With PET-OMAD-S (machine-learned potential), we obtain for a neutral vacant gold site in B11 TiAu (space group #129) (32-atom cell, Au-rich) an energy of formation of 2.0 eV. Calculations on the (001) surface plane of monoclinic aluminium tantalate (AlTaO4) (space group #13) (9.8 Å film) with HSE06@PBE yield a calculated band gap of 4.9 eV.